Ti (titanium) (#194), suspended (10-11)-oriented film, 0.67 nm in thickness,, 6-atomic-layer slab, Ti-terminated on both sides with an unrelaxed first interlayer spacing of 0.37 Å by PBEsol on rescaled r2SCAN geometries (remark: this method missed its lab check on elements' work functions) -> work function 4.21 eV
AuAl₂ (purple gold) (#225), suspended (100)-oriented film, 1.7 nm in thickness,, 11-layer slab, Al-terminated on both sides by r2SCAN (remark: this method missed its lab check on elements' work functions) -> work function 4.40 eV
adlayer of Cp on Al/Cu-terminated η2-CuAl(001) (axes b < c < a), simulation cell of 1.23 nm² in the surface plane by rev-vdW-DF2 -> Φ at 0.8 adsorbates per nm² 3.90 eV, mean net charge per adsorbate from Bader analysis, coverage 0.8 per nm² -0.71 e, Φ at 1.6 adsorbates per nm² 3.88 eV, mean net charge per adsorbate from Bader analysis, coverage 1.6 per nm² -0.74 e, Φ at 2.4 adsorbates per nm² 3.90 eV, mean net charge per adsorbate from Bader analysis, coverage 2.4 per nm² -0.74 e
rhodium (111) surface, bare before adsorption, with 8.0 × 10¹⁴ S atoms/cm² adsorbed, lateral cell area of 0.75 nm² by rev-vdW-DF2//r2SCAN+rVV10 (remark: r2SCAN+rVV10 missed its lab check on level shifts; r2SCAN+rVV10's magnetism here may be an artefact) -> work function 5.04 eV, work function change relative to the unmodified surface -0.40 eV